Formula & Space group & Method & Result \\
\hline
YMg & P4/nmm & DFT (r2SCAN) & average yttrium spin moment with its induced spin polarisation included 0.28 μB \\
C₂₀H₁₈CoN₆O₁₀ & P-1 & r²SCAN+rVV10 & average cobalt spin moment with its induced spin polarisation included 3 μB \\
Ni4IrCu4 & I4/mmm & DFT (r2SCAN) & average nickel spin moment with its induced spin polarisation included 0.50 μB; average iridium spin moment with its induced spin polarisation included 0.60 μB \\
Fr₃Mn₂Br₈ & R-3m & DFT (r2SCAN) & average manganese spin moment with its induced spin polarisation included 4.49 μB \\
KAgRhF₆ & P312 & DFT (r2SCAN) & average rhodium spin moment with its induced spin polarisation included 1 μB \\
Rb₂AgCrS₄ & Fddd & r²SCAN+rVV10 & average chromium spin moment with its induced spin polarisation included 1 μB \\
CaLaFeMoO₆ & Pc & DFT (r2SCAN) & average iron spin moment with its induced spin polarisation included 4.49 μB; average molybdenum spin moment with its induced spin polarisation included 1.5 μB \\
MgMnPa₂O₈ & C2 & DFT (r2SCAN) & average manganese spin moment with its induced spin polarisation included 3 μB \\
LiCrP₂O₇ & P2₁ & r²SCAN+U & average chromium spin moment with its induced spin polarisation included 3 μB \\
Ca₃Cr₂Si₃O₁₂ garnet & - & r²SCAN+U & average chromium spin moment with its induced spin polarisation included 3 μB \\
Mg₁₄TiVO₁₆ & Pmmm & DFT (r2SCAN) & average titanium spin moment with its induced spin polarisation included 1.91 μB; average vanadium spin moment with its induced spin polarisation included 2.91 μB \\
Ca2GaMoO6 & P21/c & r²SCAN+U & average molybdenum spin moment with its induced spin polarisation included 1 μB \\